DFT results

hybrid DFT (HSE06) gives a Sn-for-In substitution (Sn_In) in Pd3Cu3In2 (No. 47) (1 in 8) a density of states within about 0.4 eV of the Fermi level of 0.277 states/eV per atom.
DFT (r2SCAN) gives Ba2CuGe3 (No. 69) a lattice constant a of 8.602 Å, a lattice constant b of 10.01 Å and a lattice constant c of 14.89 Å.
DFT (r2SCAN) predicts that neutral interstitial H (H_i) in BaCu2P2 (No. 129) (30-atom cell) has a largest shift of a host atom of 0.362 Å.
DFT (r2SCAN) predicts that Fe substituting for Ru in Mo2RuAl5 (P4/mmm) (1 in 4) (remark: doubtful) has a net spin moment of the cell of 1.982 μB.
DFT-PBEsol gives Mg3WO6 (No. 148) a bulk modulus of 140 GPa.
hybrid DFT (HSE06) predicts that neutral Se on the Sn site (Se_Sn) in a sheet of ZrSn2Se6 (36-atom cell) has a height between the outermost atoms of 3.132 Å, a mean outward shift of the defect site's first shell of neighbours of -0.072 Å and a largest shift of a host atom of 0.075 Å.
DFT (r2SCAN) predicts that Sn substituting for Te in Ga2Se2Te (I41md) (1 in 8) has a lattice constant a of 7.336 Å, a lattice constant c of 10.82 Å, a mean distance from the doped site to its 2 nearest neighbours of 2.729 Å and a change in volume per atom of -0.190 %.
DFT (LDA) gives MgInAl(100) surface (No. 129) (7.7 Å film) (remark: doubtful) a density of states within about 0.2 eV of the Fermi level of 0.516 states/eV per atom.
r²SCAN+rVV10 predicts that CoCu(11-20) surface (No. 166) (7.4 Å film) has a work function of 4.53 eV.
BEEF-vdW predicts that In2Sn(001) surface (No. 12) (6.5 Å film) has a work function of 4.30 eV.
hybrid DFT (HSE06) predicts that Se substituting for I in Cu2HgBr3I (P1) (1 in 5) has a calculated widest gap near the Fermi level of 0.931 eV, a calculated gap between filled and empty levels of 0.717 eV, a net spin moment of the cell of 1 μB and a largest spin moment on one atom of 0.266 μB.
r²SCAN+rVV10 predicts that Sc4FeGa3 (No. 123) (remark: doubtful: it includes the strain energy of another functional's geometry) has a formation energy of -0.52 eV/atom.
hybrid DFT (HSE06) predicts that VSnS3Se (No. 46) has a net magnetic moment of 0.17 μB/atom.
When CaF2 (Fm-3m) is measured, the refractive index is 1.434 (fluorspar, at 589 nm). DFT-PBEsol predicts that CaF2 (Fm-3m) has an onset of strong absorption (10 per μm) of 8.377 eV, a reflectance at 589 nm of 4.484 %, a refractive index at 589 nm of 1.537, an extinction coefficient at 589 nm of 0.000, a refractive index at 193 nm of 1.690 and an extinction coefficient at 193 nm of 0.000.
hybrid DFT (HSE06) predicts that a neutral vacant vanadium site (Va_V) in Mn2V2O7 (No. 2) (66-atom cell, from the pure elements) (remark: doubtful: it includes the strain energy of another functional's geometry) has a formation energy of 9.80 eV.
hybrid DFT (HSE06) predicts that Sn substituting for Sb in VSbO5 (C2/c) (1 in 4) (remark: doubtful: it includes the strain energy of another functional's geometry) has a substitution energy of 1.80 eV.
hybrid DFT (HSE06) predicts that a (11-20) slab of Ag5Al (about 9 Å thick ({110} on the underlying cubic axes), with Cd for the outermost Ag) has a work function of 4.00 eV.
DFT (r2SCAN) predicts that a neutral vacant Zn site (Va_Zn) (site 2 of 4) in ordered Cd0.5Zn0.5Te (No. 1) (32-atom cell, from the pure elements) has a formation energy of 2.67 eV.
hybrid DFT (HSE06) gives neutral Ge on the Si site (Ge_Si) (site 1 of 3) in ordered Sn0.4375Ge0.375Si0.1875 (No. 6) (32-atom cell, from the pure elements) (remark: doubtful: it includes the strain energy of another functional's geometry) a formation energy of -0.13 eV.
DFT (LDA) gives Ca substituting for In in rock-salt InP (Fm-3m) (1 in 16) a density of states within about 0.4 eV of the Fermi level of 0.510 states/eV per atom.
DFT-PBEsol gives RuNi2Cu (P-6m2) a density of states within about 0.4 eV of the Fermi level of 1.211 states/eV per atom.
r²SCAN+rVV10+SOC predicts that the (110) surface of ScPtAgZn (F-43m) (4.5 Å film) has a surface energy of 1.39 J/m2.
DFT-PBEsol predicts that the (10-10) surface of FeCoSi (P-62m) (5.1 Å film) has a net magnetic moment of 0.95 μB/atom.
In the lab, CrN (Fm-3m) shows a formation enthalpy of -117.88 kJ/mol, or -0.61085 eV/atom (298 K). SOGGA predicts that CrN (I4/m) (remark: doubtful: it includes the strain energy of another functional's geometry) has a formation energy of -0.59 eV/atom.